| Compound | Symmetry | Theory | Density of states within about 0.4 eV of the Fermi level [states/eV per atom] |
|---|---|---|---|
| Mg3ZnHf4Co6 | Pm | vdW-DF2 | 0.836 |